Simulation summary

According to HSE12s, CeMnSi (P4/nmm) has a density of states N(E) averaged over approximately E_F ± 0.4 eV of 0.726 states/eV per atom.

According to WC, the (101) surface plane of MnRu4V5 (P4/mmm) (11.5-Å-thick slab) has a calculated band-gap energy of 0.00 eV.

According to GGA-PBEsol, MgPd2Zr (P4/mmm) has a density of states N(E) averaged over approximately E_F ± 0.2 eV of 0.774 states/eV per atom, an average band velocity magnitude at E_F of 4.382 10⁵ m/s, a C11 of 82.73 GPa, a C12 of 94.66 GPa, a C13 of 107.0 GPa and a C33 of 145.2 GPa.

At the HSE06 level, ordered PbSnS0.5Se1.5 (C2/m) shows a calculated band-gap energy of 0.24 eV.

According to r²SCAN, the (001) surface of CrBr2 (P42/mnm) (9.4 Å film) has an electron affinity (EA) of 4.92 eV.

At the DD-r²SCANH level, the point defect N_O (site 2 of 3) in BaCl2O6 (Fdd2) (site fraction 1/24) shows a calculated energy gap between occupied and unoccupied states of 5.781 eV, a net μ_spin per cell of 1 μ_B and a largest atomic spin magnetic moment of 0.461 μ_B.

At the HSE06 level, Ba6S2Se3 (C2) (remark: doubtful: it includes the strain energy of another functional's geometry) shows an enthalpy of mixing ΔH_mix from the C2/m end members Ba6S5 and Ba6Se5 of 4.353 meV/atom.

At the HSE06 level, the (101) surface of InGaTe2 (I4/mcm) (7.8 Å film) shows a calculated band-gap energy of 0.68 eV.

According to GGA-PBEsol, Fe2Ir3Zn (P4/mmm) has a unit-cell parameter a of 2.678 Å, a c lattice constant of 10.71 Å, a mass density of 16.28 g/cc, an average nearest-neighbor distance of 2.561 Å and a shortest interatomic contact of 2.523 Å.

According to HSE06, the point defect Si_Ge in GeHfPt (Pnma) (site fraction 1/8) (remark: doubtful: it includes the strain energy of another functional's geometry) has a substitutional energy of -0.60 eV.

At the WC level, the (10-10) surface plane of BiNaSr (P-62m) (21.6-Å-thick slab) shows an ionisation energy of 2.43 eV.

At the AM05 level, the point defect Al_As^0 (site 2 of 4) in Al7As4P3 (R3m) (56-site supercell) (remark: doubtful) shows a net μ_spin per cell of 0.222 μ_B and a largest atomic spin magnetic moment of 0.019 μ_B.

At the MEAM (force field) level, Co2FeNi (Pmm2) shows an enthalpy of mixing ΔH_mix from the P-6m2 end members CoNi and CoFe of -14.71 meV/atom.

According to PET-OMAD-S (machine-learned potential), AsS2SeTl3 (Cm) (remark: doubtful: the cell and its end members may not have kept one structure) has an enthalpy of mixing ΔH_mix from the R3m end members Tl3AsSe3 and Tl3AsS3 of -1.118 meV/atom.

At the LDA level, Co2Fe4Mn (Fmm2) shows a density of states N(E) averaged over approximately E_F ± 0.4 eV of 1.187 states/eV per atom, a spin polarisation in the vicinity of the Fermi level of -11.57 % and a largest atomic spin magnetic moment of 2.607 μ_B.

When undoped In0.5Ga0.5P (alloy, F-43m) is measured, the band gap is 1.9 eV (298 K, direct, disordered, lattice-matched to GaAs, spectroscopic ellipsometry). At the HSE06 level, the point defect In_Ga^0 (site 2 of 4) in ordered In0.5Ga0.5P (R3m) (48-site supercell) shows a calculated widest band gap in the vicinity of the Fermi level of 1.580 eV and a calculated energy gap between occupied and unoccupied states of 1.580 eV.